Simulation summary

- Cd2Cs2OSe2 [C2/m]: DFT-PBEsol computed widest gap near the Fermi level 1.499 eV, computed gap between filled and empty levels 1.499 eV
- MoWSi2 [P4mm]: HSE12s density of states within about 0.4 eV of the Fermi level 0.262 states/eV per atom
- Y4Sb3Bi [Pm-3m], As_Bi, 1 in 4: DFT-PBEsol substitution energy -1.16 eV
- AuRuTi2 [P4/mmm], Ta_Ti, 1 in 16: DFT-r2SCAN substitution energy 0.64 eV